{"formula": "clean (-111)-oriented monoclinic HfO2 surface", "case": "surface Hf atom (bonded to 6 O and H; 0.8 Å below the adsorbate-free surface's top heavy atom; one of 2 alike) beside reacted trisilylamine (split into SiH3 (on O) and H6NSi2 (on Hf)), surface coverage 0.76 nm⁻²", "xc": "PBEsol ΔSCF on r²SCAN+rVV10 geometries", "remark": "its lab check passed, but had no case like this; its calibration, in a metal, may not carry over; other products may be lower; less sure for a transition metal in a compound", "Hf 4f7/2 core ionization energy (relative to the vacuum level of the surface with no adsorbate, calibrated using one experimental peak) [eV]": 21.10}